First-principles data

Q: What does HSE06 on r²SCAN geometries give for an O atom (bonded to 1 In, 1 Ga and 2 Zn; 2.78 Å from the defect) at an O vacancy (charge 0; the missing O was bonded to 1 In and 2 Ga; nearest metals Ga at 1.7 Å, In at 2.0 Å, Ga at 2.1 Å, Ga at 3.0 Å and Zn at 3.3 Å) in amorphous phase of InGaZnO4 (270 K/ps quench) (remark: such values missed their lab check; a learned potential made the glass)?
A: The ¹⁷O C_Q is 2.09 MHz.